- amorphous Ga-Zn oxide (Ga:Zn = 2:1), O atom (bonded to 3 Ga; 2.51 Å from the defect) at interstitial H (charge -1; as a hydroxyl; nearest metals Ga at 2.5 Å, Ga at 2.7 Å, Ga at 3.1 Å, Ga at 3.3 Å and Ga at 3.3 Å): LAK on r2SCAN geometries (remark: such values missed their lab check; a learned potential made the glass; metals trap two of the electrons; includes a lasting rearrangement of the glass) C_Q (e²qQ/h) of ¹⁷O 4.29 MHz
- amorphous In-Ga-Zn oxide (In:Ga:Zn = 1:3:2), O atom (of a hydroxyl; neighbours Ga at 1.91 Å (which has 4 O), Ga at 1.94 Å (5 O); H at 0.997 Å; 1.0 Å from the defect) at interstitial H (charge +1; as a hydroxyl; nearest metals Ga at 2.4 Å, Ga at 2.5 Å, Ga at 2.5 Å, Zn at 2.6 Å and In at 3.1 Å): HSE06 on r2SCAN geometries (remark: such values missed their lab check; a learned potential made the glass; the sign means little, as η is near 1) C_Q (e²qQ/h) of ¹⁷O -4.79 MHz, ηQ 0.90
- amorphous ternary oxide containing indium and zinc in a mole ratio of 2 to 1, O atom (bonded to 2 In and 2 Zn; 3.67 Å from the defect) at an O vacancy (charge 0; the missing O was bonded to 3 In and 1 Zn; nearest metals In at 2.0 Å, In at 2.1 Å, In at 2.5 Å, Zn at 2.8 Å and In at 3.0 Å): HSE06 on r2SCAN geometries (remark: such values missed their lab check; a learned potential made the glass; it may ionize in a larger cell) C_Q (e²qQ/h) of ¹⁷O -2.39 MHz
- amorphous ternary oxide containing indium and zinc in a mole ratio of 5 to 1, O atom (bonded to 2 In and 2 Zn; 2.90 Å from the defect) at interstitial H (charge -1; as a hydroxyl; nearest metals Zn at 2.2 Å, In at 2.4 Å, In at 2.5 Å, In at 2.7 Å and In at 3.1 Å): HSE06 on r2SCAN geometries (remark: such values missed their lab check; a learned potential made the glass; the structure isn't a minimum in HSE06; it may ionize in a larger cell; metals trap two of the electrons, and in HSE06 such forms are almost never as stable as charge +1; includes a lasting rearrangement of the glass; the sign means little, as η is near 1) C_Q (e²qQ/h) of ¹⁷O -3.56 MHz
- amorphous oxide with a metal composition of In:Ga:Zn = 4:1:1, O atom (bonded to 3 In and 1 Zn; 3.79 Å from the defect) at interstitial H (charge +1; as a hydroxyl; nearest metals Zn at 2.4 Å, Zn at 2.5 Å, In at 2.6 Å, Ga at 2.6 Å and Ga at 2.8 Å): HSE06 on r2SCAN geometries (remark: such values missed their lab check; a learned potential made the glass) C_Q (e²qQ/h) of ¹⁷O 3.19 MHz
- amorphous ternary oxide containing gallium and zinc in a mole ratio of 1 to 5, O atom (bonded to 1 Ga and 3 Zn; 3.47 Å from the defect) at interstitial H (charge +1; as a hydroxyl; nearest metals Zn at 2.4 Å, Zn at 2.4 Å, Zn at 2.5 Å, Zn at 2.6 Å and Zn at 2.8 Å): HSE06 on r2SCAN geometries (remark: such values missed their lab check; a learned potential made the glass; includes a lasting rearrangement of the glass) C_Q (e²qQ/h) of ¹⁷O 2.98 MHz
- amorphous oxide with a metal composition of In:Ga:Zn = 5:1:3, O atom (bonded to 2 In and 1 Ga; 2.25 Å from the defect) at an O vacancy holding two H (charge +2; as one H on metal and a hydroxyl; the missing O was bonded to 2 In, 1 Ga and 1 Zn; nearest metals In at 2.2 Å, Zn at 2.2 Å, In at 2.3 Å, Ga at 2.3 Å and In at 3.4 Å): HSE06 on r2SCAN geometries (remark: such values missed their lab check; a learned potential made the glass) C_Q (e²qQ/h) of ¹⁷O 5.06 MHz
- In2O3 (amorphous), O atom (bonded to 4 In; 2.89 Å from the defect) at interstitial H (charge -1; as H on metal; nearest metals In at 1.9 Å, In at 2.8 Å, In at 2.8 Å, In at 3.1 Å and In at 3.5 Å): r2SCAN (remark: such values missed their lab check; a learned potential made the glass; usually not the lowest form at this charge) C_Q (e²qQ/h) of ¹⁷O -1.37 MHz, ηQ 0.62